Formula & Space group & Method & Remark & Electron band mass [mₑ] \\
\hline
monoclinic Li2HgSnSSe3 & Cm & PBEsol & - & 0.14 \\
orthorhombic SrMg3S4 (strontium magnesium sulfide) & Cmmm & PBEsol & - & 0.34 \\
monoclinic SrBiBS4 & C2/m & PBEsol & doubtful & 0.41 \\
CuMg2AlTe4 & I-42m & EV93 & - & 0.20 \\
BiRhBr6 & C2 & r2SCAN+D3(BJ) & - & 1.36 \\
MgCdZn2Te2S2 & P2 & r2SCAN+D3(BJ) & - & 0.18 \\
monoclinic In4BP3Sb2 & Cm & r²SCAN & doubtful: the gap is so narrow that the bands may be inverted & 0.24 \\
orthorhombic MgTiO3 (magnesium metatitanate) & Cmcm & PBEsol & - & 1.10 \\
2H-copper(I) aluminate & - & LDA & - & 0.70 \\
NaHgI3 & C2/m & r2SCAN+SOC & - & 0.35 \\
CsInS2 & R-3m & HSE06 & - & 0.23 \\
monoclinic Tl2Cu6SeS3 & Cm & PBEsol & doubtful: the gap is so narrow that the bands may be inverted & 0.34 \\
monoclinic Ca2MgS3 (calcium magnesium sulfide) & Cc & PBEsol & - & 0.33 \\
rhombohedral KNa2Au3SbP & R3m & rMGGAC & doubtful & 0.19 \\
GaBP2 & Cm & r2SCAN+D3(BJ) & - & 0.37 \\
rhombohedral Mg2YSbO6 & R-3 & r2SCAN+D3(BJ) & - & 0.44 \\